Calculated properties

Crystal, System, Method, Remark, Result
the aqueous cleavage of the Si-H bond of Si(SiH3)3-H (a cluster model of silicon) by HF2⁻, "4 further explicit waters, etchant at 1 mol/L, associative path", ωB97M-V/SMD//B3LYP-D4, this method missed its lab check; the change with temperature is unreliable, "free energy of activation ΔG_act (80 °C, max. rise from reactants or any prior minimum) 94.3 kJ/mol; log10 of the pseudo-first-order Eyring rate constant per bond in s⁻¹ at 80 °C and 1 mol/L etchant -1.1"
"aqueous HF₂⁻ attack on the Si-H bond of SiH₂(SiH₃)-H, a cluster model of silicon, in the presence of NH₄⁺", "3 further explicit waters, etchant at 1 mol/L, its parts already together, associative path", ωB97M-V/SMD//B3LYP-D4, this method missed its lab check; the change with temperature is unreliable, "free energy of activation ΔG_act (80 °C, max. rise from reactants or any prior minimum) 84.6 kJ/mol; log10 of the Eyring rate constant per bond (s⁻¹) at 80 °C and 1 M preassociated etchant 0.4"